Calculated properties

HISS run on SrMgZnGa2 (I-4m2), at 4 GPa finished: volume = 20.7 A^3/atom
PBEsol run on AlK3P2 (Ibam, no. 72), +2.4% (001) biaxial strain (remark: without LO-TO splitting) finished: ω_max(Γ) = 367 cm-1
PET-OMAD-S+D3(BJ) (machine-learned potential) run on ZrTeS4 (C2/m, no. 12) (remark: without LO-TO splitting) finished: ω_max(Γ) = 322 cm-1
PBEsol run on hawleyite (CdS), -2% [001] uniaxial strain finished: E_strained − E_unstrained = 0.825 meV atom⁻¹, σ (uniaxial, tension positive) = -0.520 GPa
PBEsol run on CdZn5MgO7 (Cm, no. 8) finished: K0 = 134 GPa
SevenNet-0 (machine-learned potential) run on Bi4Y4Gd3La (C2/m, no. 12) finished: K0 = 57 GPa
HSE06+BSE run on rhombohedral perovskite AlLaO3, under biaxial strain of +2.4% in the (10-10) plane, other dimensions fixed finished: refractive index at λ = 589 nm from the Bethe–Salpeter equation = 2.153 [measured: unstrained AlLaO3 (R-3c): refractive index = 2 (single crystal, at 611 nm)]
AM05 run on Zn2CuAg (Pmmn, no. 59) finished: near-Fermi-level density of states (DOS, window half-width ≈ 0.4 eV) = 0.272 states/eV per atom
r2SCAN run on NbBiO4 (Cmc2_1, no. 36) (remark: doubtful) finished: electron effective mass = 1.02 mₑ
PET-OMAD-S (machine-learned potential) run on In5GaAs2Sb4 (C2), +4.5% biaxial strain in the (001) plane, other dimensions held finished: E_strained − E_unstrained = 37.36 meV atom⁻¹, mean in-plane normal stress in the tension-positive convention = 3.870 GPa
r2SCAN run on YCsSTe (R3m, no. 160) finished: lowest q = 0 optical phonon frequency ν_opt (minus sign if imaginary) = 55.02 cm-1, average high-frequency dielectric constant = 5.377, polarization-averaged long-wavelength refractive index = 2.319, extraordinary minus ordinary refractive index = -0.252
r2SCAN run on Al4Ag (R-3m, no. 166), uniaxial [11-20] strain of +2%, laterally clamped finished: lowest q = 0 optical phonon frequency ν_opt (minus sign if imaginary) = 72.97 cm-1
r2SCAN run on TiLa2SrO6 (R-3, no. 148) finished: static k value = 43.5
HSE06 run on NbLi2PO6 (R-3, no. 148) finished: volume = 8.8 A^3/atom
HISS run on HfNi4 (I4/m), on the lattice of TaNi4 finished: near-Fermi-level density of states (DOS, window half-width ≈ 0.2 eV) = 0.552 states/eV per atom
HSE06 run on Cd5Sr (P6/mmm, no. 191) finished: lowest q = 0 optical phonon frequency ν_opt (minus sign if imaginary) = 39.31 cm-1